First-principles data

Compound	Case	Functional	MoS center-of-mass kinetic energy along the surface normal at 13.98 fs [eV]	MoS center-of-mass kinetic energy along the surface normal at 27.99 fs [eV]	MoS center-of-mass kinetic energy along the surface normal at 43.03 fs [eV]	MoS center-of-mass kinetic energy along the surface normal at 60.42 fs [eV]	MoS center-of-mass kinetic energy along the surface normal at 84.27 fs [eV]	MoS center-of-mass kinetic energy along the surface normal at 108.74 fs [eV]
initially adsorbate-free Mo(110) slab with S added at an areal density of 7.2 nm⁻²	recoil ejection of MoS from the surface, recoil of 11.58 eV along the outward normal given to the entire MoS group with the ligands it shares with neighbours, 10 Mo–Mo, 1 Mo–S and 3 S–Mo surface bonds, Mo 1.72 Å beneath the top atom, cell area 0.84 nm², 0 K, one trajectory	r2SCAN molecular dynamics	9.60	7.26	5.64	4.48	3.22	2.36